Simulation summary

bare W(110), (cyclopentadienyl)tris(dimethylamido)hafnium adsorbed on a full inhibitor layer of butanethiol (bound by BuSH → C4H9S* + ½ H2; 6.1 per nm²), 1.48 nm² cell
functional: rev-vdW-DF2//r2SCAN+rVV10
remark: not checked against measurements
adsorption energy of the intact molecule, negative when bound: -0.47 eV

amorphous HfO2 with 6.7 OH per nm², reaction LaCp3 → La(C5H5)2* + C5H5* (LaCp3 = tris(cyclopentadienyl)lanthanum), 1.19 nm² cell, gas at 10 Pa
functional: transition-state theory on r2SCAN+rVV10
remark: this method missed its lab check on sticking probabilities; one patch of a glass that a learned potential made; with estimated vibrations
log10 of the first-order pre-exponential factor for reaction of the adsorbed species in s⁻¹ at 250 °C: 12.6
decadic logarithm of the rate coefficient in s⁻¹ for reaction out of the adsorbed state at 250 °C: 5.8

clean ruthenium (0001) surface, reaction [C4H9S]* + Hf(NO3)4 → NO3* + [C4H9S]Hf(NO3)3 at a full inhibitor layer of butanethiol (bound by BuSH → C4H9S* + ½ H2; 5.7 per nm²), less one molecule per cell,, 1.57 nm² cell, gas at 10 Pa
functional: transition-state theory on rev-vdW-DF2//r2SCAN+rVV10
remark: not checked against measurements; from a constrained structure, not a true saddle; the adsorbed precursor is ionized, so this holds only at about one per cell; the top may be a constrained point on the way into the layer; with estimated vibrations
decadic logarithm of the rate coefficient in s⁻¹ for reaction out of the adsorbed state at 250 °C: -0.2

clean copper (111) surface, reaction [C6H6N]* + AlCl3 → Cl* + [C6H6N]AlCl2 at a full inhibitor layer of aniline (bound by aniline → C6H6N* + ½ H2; 5.4 per nm²), 1.48 nm² cell, gas at 10 Pa
functional: transition-state theory on rev-vdW-DF2//r2SCAN+rVV10
remark: not checked against measurements; a lower path may exist; a surface atom is drawn up, over an unknown barrier; an inhibitor lifts off the surface, over an unknown barrier; from a constrained structure, not a true saddle; includes a rearrangement of the surface; with estimated vibrations
decadic logarithm of the rate coefficient in s⁻¹ for reaction out of the adsorbed state at 250 °C: -11.5